Simulation summary

Compound, Symmetry, Method, Cell volume per atom [Å³ per atom]
YIn3O6, P31m, r²SCAN, 13.6
CsScO2, I-42d, r²SCAN, 20.7